Within HSE06 hybrid DFT, AgMnBi in P4/nmm is found to have a density of states within about 0.4 eV of the Fermi level of 0.161 states/eV per atom and a largest spin moment on one atom of 4.356 μB. Within HSE12s, Ba₃Mg₆Pt₃Ag₂Au in Fmm2 (remark: doubtful: the average over energy may be far from the value at the Fermi level itself, and can even change the other way) is found to have a density of states within about 0.4 eV of the Fermi level of 0.386 states/eV per atom. In₃HfRh₈ in P3m1 (in the Cd₃HfRh₈ lattice) was studied in HSE06 hybrid DFT, where its density of states within about 0.4 eV of the Fermi level equals 0.533 states/eV per atom. Within DFT (PBEsol), Cu₃Mo₁₃ in Amm2 (+0.75% shear, axes [100] and [001]) is found to have a density of states within about 0.4 eV of the Fermi level of 0.815 states/eV per atom, an energy relative to the unstrained cell of 0.277 meV/atom and a shear stress of 0.800 GPa. Ti₁₂Cu₃Ni in I4/mmm (ε_[110] = +1%, uniaxial) was studied in HSE06 hybrid DFT, where its density of states within about 0.4 eV of the Fermi level equals 0.703 states/eV per atom, its energy relative to the unstrained cell equals 0.628 meV/atom and its uniaxial stress, positive in tension equals 1.269 GPa. NbPt₄S₆Se₄ in P3m1 ([11-20] axis strained by +2.4%, remaining dimensions unchanged) was studied in GFN1-xTB (tight binding), where its density of states within about 0.4 eV of the Fermi level equals 0.474 states/eV per atom. Nb10Ge7 in P-31m was studied in DFT-LDA, where its density of states within about 0.4 eV of the Fermi level equals 0.542 states/eV per atom. Within HSE06 hybrid DFT, Al₃Sb₂As in Cmcm is found to have a density of states within about 0.4 eV of the Fermi level of 0.248 states/eV per atom. Within HSE06 hybrid DFT, Ta₄VW in Pmmm is found to have a density of states within about 0.4 eV of the Fermi level of 0.983 states/eV per atom. Within MS0, Ti₂TaMoGeSi in Pm (+1.2% shear, axes [001] and [010]) is found to have a density of states within about 0.4 eV of the Fermi level of 0.640 states/eV per atom. Within DFT (PBEsol), HfTa₃Nb₃C₇ in R3m (under 5 GPa pressure) is found to have a density of states within about 0.4 eV of the Fermi level of 0.308 states/eV per atom. Within WC, InAl₅P₃Sb₃ in P3m1 is found to have a density of states within about 0.4 eV of the Fermi level of 0.076 states/eV per atom. Within r²SCAN+D3(BJ), Pt₂Re₂Se₅Te₃ in P3m1 is found to have a density of states within about 0.4 eV of the Fermi level of 0.524 states/eV per atom and a spin polarisation near the Fermi level of 18.23 %. Within rev-vdW-DF2, AsO₂ in Pmna (under 3 GPa pressure) is found to have a density of states within about 0.4 eV of the Fermi level of 0.039 states/eV per atom. Within revTPSS, V₈Ga₄BC₃ in R3m (ε_biax = +1.6% in the (0001) plane) is found to have a density of states within about 0.4 eV of the Fermi level of 0.551 states/eV per atom. CuRuNb₂ in P4/mmm was studied in DFT (PBEsol), where its density of states within about 0.4 eV of the Fermi level equals 0.949 states/eV per atom. Within r2SCAN meta-GGA, Sr₃Ag₂Zn₂P₄ in P-3m1 ((10-10) plane strained biaxially by +2.4%, remaining dimensions unchanged) is found to have a density of states within about 0.4 eV of the Fermi level of 0.058 states/eV per atom, an energy relative to the unstrained cell of 10.88 meV/atom and a mean in-plane stress, positive in tension of 3.218 GPa. Ti₂TaSn in P4₂/mmc was studied in r²SCAN+rVV10, where its density of states within about 0.4 eV of the Fermi level equals 1.317 states/eV per atom. Within LDA (VWN), NbSe₂ in Pa-3 is found to have a density of states within about 0.4 eV of the Fermi level of 1.135 states/eV per atom. HfTi₃N₂ in Imma (in the Ti₃VN₂ lattice) was studied in DFT (PBEsol), where its density of states within about 0.4 eV of the Fermi level equals 0.462 states/eV per atom. Within SG4, Au₈AgSn₂ in C2/m (ε_[100] = -1%, uniaxial) is found to have a density of states within about 0.4 eV of the Fermi level of 0.295 states/eV per atom. Within mTASK, MnAg₂Ga in P4/mmm is found to have a density of states within about 0.4 eV of the Fermi level of 0.301 states/eV per atom and a largest spin moment on one atom of 4.291 μB. Ba₃MoN₃ in Cmcm was studied in DFT (PBEsol), where its density of states within about 0.4 eV of the Fermi level equals 0.384 states/eV per atom. Within DFT (PBEsol), SrCa3Ru2Ga2 in Cm (+1.12% shear strain between [010] and [100]) is found to have a density of states within about 0.4 eV of the Fermi level of 0.677 states/eV per atom, an energy relative to the unstrained cell of 0.214 meV/atom and a shear stress of 0.203 GPa.